{"compound": "ZrVZn", "space_group": "P4/nmm", "system": "at 2.5 GPa", "method": "DFT (LDA)", "volume [Å³/atom]": 15.6}
{"compound": "Y2TiAl9", "space_group": "P-3m1", "method": "DFT (PBEsol)", "volume [Å³/atom]": 17.6}